the gas-phase dissociation MgH(tBu)⁺ → Mg(tBu)⁺ + H by ωB97M-V//ωB97X-D3(BJ) (remark: not checked against measurements) -> dissociation energy (T = 0 K) 1.88 eV
TaH3⁻(g) → TaH2(g) + H⁻(g) by ωB97M-V//ωB97X-D3(BJ) (remark: not checked against measurements; a ground state's spin is unsure) -> dissociation energy (T = 0 K) 3.30 eV
gas-phase dissociation AlMe2(NiPr2)⁺ → AlMe2 + NiPr2⁺ (rearranged) by ωB97M-V//ωB97X-D3(BJ) (remark: not checked against measurements) -> dissociation energy (T = 0 K) 1.94 eV
the gas-phase dissociation MnH(CO)2⁺ → MnH(CO)⁺ + CO by ωB97M-V//ωB97X-D3(BJ) (remark: not checked against measurements) -> dissociation energy (T = 0 K) 0.71 eV
gas-phase dissociation HfCpBr⁻ → HfCp + Br⁻ by ωB97M-V//ωB97X-D3(BJ) (remark: not checked against measurements) -> dissociation energy (T = 0 K) 2.17 eV
gas-phase decomposition of the TeO2(OH)2⁻ anion to OH⁻ and neutral TeO2(OH) by ωB97M-V//ωB97X-D3(BJ) (remark: not checked against measurements) -> dissociation energy (T = 0 K) 3.35 eV
the gas-phase dissociation BiF3⁻ → BiF2 + F⁻ by ωB97M-V//ωB97X-D3(BJ) (remark: not checked against measurements) -> dissociation energy (T = 0 K) 2.59 eV
the gas-phase dissociation SiMe3(OMe)⁺ → SiMe3⁺ + OCH3 by ωB97M-V//ωB97X-D3(BJ) (remark: not checked against measurements) -> dissociation energy (T = 0 K) 1.92 eV
the gas-phase dissociation Pd(allyl)(NH2)⁺ → Pd(NH2)⁺ + allyl by ωB97M-V//ωB97X-D3(BJ) (remark: not checked against measurements; unsure, as CCSD(T) disagrees) -> dissociation energy (T = 0 K) 2.91 eV
LaBr2(NH2)⁻(g) → LaBr2⁻(g) + NH2(g) by ωB97M-V//ωB97X-D3(BJ) (remark: not checked against measurements) -> dissociation energy (T = 0 K) 3.91 eV
gas-phase elimination of atomic bromine from SnF2Br⁺ yielding SnF2⁺ by ωB97M-V//ωB97X-D3(BJ) (remark: not checked against measurements) -> dissociation energy (T = 0 K) 2.75 eV
the gas-phase dissociation BCl3(NCMe)⁺ → BCl2(NCMe)⁺ + Cl, NCMe: acetonitrile by ωB97M-V//ωB97X-D3(BJ) (remark: not checked against measurements) -> dissociation energy (T = 0 K) 0.43 eV
fragmentation pathway [Si(CF3)Cl2]⁺ → Si(CF3)Cl + [Cl]⁺ (gas phase) by ωB97M-V//ωB97X-D3(BJ) (remark: not checked against measurements) -> dissociation energy (T = 0 K) 7.97 eV
gas-phase dissociation Ru(EtCp)Et(CO)⁻ (rearranged) → Ru(EtCp)Et⁻ + CO by ωB97M-V//ωB97X-D3(BJ) (remark: not checked against measurements; far from the other functionals) -> dissociation energy (T = 0 K) 2.29 eV
fragmentation pathway [CHF2CF2CHF2]⁺ → CHF2CF2CF2 + [H]⁺ (gas phase), parent molecule: 1,1,2,2,3,3-hexafluoropropane by ωB97M-V//ωB97X-D3(BJ) (remark: not checked against measurements) -> dissociation energy (T = 0 K) 6.36 eV
gas-phase dissociation of the loosely bound CH2FBr⁻ complex into CH2F⁻ and Br by ωB97M-V//ωB97X-D3(BJ) (remark: not checked against measurements) -> dissociation energy (T = 0 K) 3.31 eV